Simulation summary

compound & symmetry & system & functional & remark & result \\
\hline
aqueous-phase deprotonation step [Pd(OH)4(H2O)2] → [Pd(OH)5(H2O)]⁻ + H⁺ & - & - & PBE0-D3(BJ)/SMD//B3LYP-D4 with no outer waters and a literature proton hydration energy & the same calculation in ωB97M-V/SMD missed its lab check; the method's mean absolute error on like measurements is 4.1 log units & negative base-10 logarithm of the acid dissociation constant at 25 °C 7.3 \\
clean (110) surface of RuAl & - & surface Ru atom (bonded to 6 Al and 4 Ru, and to O and Ru of the adsorbate; 0.1 Å below the adsorbate-free surface's top heavy atom; one of 2 alike) beside reacted RuO4 (split into O2Ru (on Al and Ru) and 2 × O (on Al and Ru)), coverage 1.00 × 10¹⁴ cm⁻² & RPBE ΔSCF on r2SCAN+rVV10 geometries & its lab check passed, but had no case like this; its calibration, in a metal, may not carry over; other products may be lower & Ru 3d5/2 core-level binding energy (CLBE, Fermi-level reference, aligned to one measured peak) 279.03 eV \\
pair of neutral Zn and As atoms in vacuum & - & lowest-energy electronic state found & scalar-relativistic r2SCAN & - & splitting between the two lowest-energy electron configurations found (R = 0.25 Å) 0.37 eV; splitting between the two lowest-energy electron configurations found (R = 0.35 Å) 0.89 eV; splitting between the two lowest-energy electron configurations found (R = 0.5 Å) 0.92 eV; splitting between the two lowest-energy electron configurations found (R = 1 Å) 0.53 eV; splitting between the two lowest-energy electron configurations found (R = 1.1 Å) 0.09 eV; splitting between the two lowest-energy electron configurations found (R = 1.2 Å) 0.60 eV \\
the reaction CH2C* → CHC* + H* on Si-terminated TaSi2(10-12) & - & - & optB88-vdW//rev-vdW-DF2 & not checked against measurements & reaction energy relative to isolated adsorbed species, without coadsorbate interactions -0.02 eV \\
gaseous SiPh(OMe)⁺ & - & doublet, cation of: methoxo(phenyl)silicon & ωB97X-D3(BJ) & - & Hirshfeld charge q(Si) 0.66 e; Hirshfeld charge on the phenyl ligand 0.26 e; Hirshfeld charge of the OMe group 0.07 e; Hirshfeld spin density on Si 0.71; Hirshfeld spin population on the phenyl ligand 0.18; Hirshfeld spin population on the methoxy ligand 0.11 \\
gas-phase dissociative electron attachment e⁻ + SnMe3(iPr) → SnMe3⁻ + iPr & - & - & PBE0-D3(BJ)//ωB97X-D3(BJ) & not checked against measurements & 0 K thermochemical limit for the reaction 1.03 eV \\
CuAu-ordered Ga0.5Al0.5As & P-4m2, No. 115 & O in an interstitial position, alloy with ordered site occupancies, growth conditions best suited to forming the defect, μ_O − μ_O(elemental) = -4.68 eV & r2SCAN with HSE06 band edges & a lower state may be missing; not checked against measurements & formation energy E_f of the defect with charge 0 for a Fermi level at the top of the valence band 3.15 eV; formation energy E_f of the defect with charge -1 for a Fermi level at the top of the valence band 5.02 eV; formation energy E_f of the defect with charge -2 for a Fermi level at the top of the valence band 5.35 eV; defect formation energy E^f for a mid-gap Fermi level 3.15 eV \\
m-ZrO2 & - & Al at the Zr position, total spin moment of 1 μB in the 0 charge state and 0 μB in the -1 charge state & HISS & the same atoms are lower as another defect; such values missed their lab check & full width at half maximum of the emission band at 0 K for electron capture at charge 0 0.60 eV \\
TiSi2 & Fddd, No. 70 & isolated 0.62 nm thick (010) slab, at 300 K with current in the [10-1] direction, ordered chlorine adatoms on the upper surface at 4.9 per nm², 9 atomic planes, both surfaces ending in silicon and cut 0.72 Å above the nearest underlying titanium plane, axes a, b, c in order of increasing length & r²SCAN & not checked against measurements & ballistic conductance per unit width 2.35 G₀/nm; specific ballistic conductance G_b/A 0.295 ×10¹⁵ S/m²; per-area ballistic conductance ratio (G/A)/(G/A)_bulk 0.506; fraction of bulk conductivity at the same constant scattering time 0.247; ballistic conductance ratio G/G_clean (same crystallographic direction) 0.634 \\
gas-phase dissociation RuCpEt(CO)2 → RuEt(CO)2 + Cp & - & - & ωB97M-V//ωB97X-D3(BJ) & not checked against measurements & bond dissociation energy (BDE) at 0 K 3.74 eV \\
Heusler MgNi2In & Fm-3m, No. 225 & - & r2SCAN with spin–orbit coupling & not checked against measurements & electron-phonon coupling strength λ 0.255; electron–phonon transport coupling parameter 0.279; ω_log 11.9 meV \\
non-crystalline In-Ga oxide of metal composition In:Ga = 2:1 & - & In atom (bonded to 5 O at 2.06 to 2.20 Å), quenched structure 2, no defects & HSE06 on r2SCAN geometries & such values missed their lab check, which had only other elements; a learned potential made the glass & C_Q(¹¹⁵In) 186 MHz \\